Simulation summary

According to DFT-PBEsol, the (11-20) facet of pilsenite (Bi4Te3) (8.9 Å thick) has an average distance from each atom to its closest neighbor of 2.961 Å, a film thickness (nucleus to nucleus) of 6.467 Å and a shortest interatomic distance d_min of 2.869 Å. At the DFT-PBEsol level, a thin (101)-oriented layer of barium zinc arsenide (BaZn2As2) (film thickness ~12 Å, plane indexed on the ordered lattice, P replacing the outermost As atoms) shows an average distance from each atom to its closest neighbor of 2.617 Å, a height difference Δz between the highest and lowest atoms of 10.37 Å and a distance from a substituted site to the nearest host atom in the film of 2.338 Å. At the DFT-PBEsol level, the full-Heusler Co2ZrGa (110) surface (8.5 Å thick) shows an average distance from each atom to its closest neighbor of 2.499 Å, a film thickness (nucleus to nucleus) of 6.490 Å and a shortest interatomic distance d_min of 2.428 Å. According to DFT-PBE, the (100) facet of orthorhombic tantalum niobium oxide (TaNbO5) (Pmn21) (5.8 Å thick) has an average distance from each atom to its closest neighbor of 1.876 Å, a film thickness (nucleus to nucleus) of 5.160 Å and a shortest interatomic distance d_min of 1.802 Å. According to DFT-PBEsol, the (11-20) surface of TaNbN2 (P-6m2) (4.4 Å film) has an average distance from each atom to its closest neighbor of 2.023 Å, a film thickness (nucleus to nucleus) of 2.900 Å and a shortest interatomic distance d_min of 1.982 Å. According to DFT-PBEsol, the orthorhombic Cd2ZnS2Se (100) surface (Imm2) (6.1 Å thick) has an average distance from each atom to its closest neighbor of 2.376 Å, a film thickness (nucleus to nucleus) of 4.354 Å and a shortest interatomic distance d_min of 2.241 Å. According to DFT-PBE, the (10-10) facet of trigonal tungsten vanadium nitride (WVN2) (P-3m1) (9.7 Å thick) has an average distance from each atom to its closest neighbor of 2.054 Å, a film thickness (nucleus to nucleus) of 8.577 Å and a shortest interatomic distance d_min of 1.974 Å. At the DFT (LDA) level, the (11-20) surface of ScCu2AlO4 (P-3m1) (6.0 Å film) shows an average distance from each atom to its closest neighbor of 1.823 Å, a film thickness (nucleus to nucleus) of 4.627 Å and a shortest interatomic distance d_min of 1.769 Å.